formula, symmetry, functional, main EELS peak energy (TDDFT) [eV]
CaV4S8, F-43m, time-dependent r2SCAN, 21.2